| crystal | symmetry | case | functional | work function [eV] |
|---|---|---|---|---|
| IrRh3 | Pm-3m | (111) surface plane, film thickness 10.9 Å | DFT-r2SCAN | 5.2 |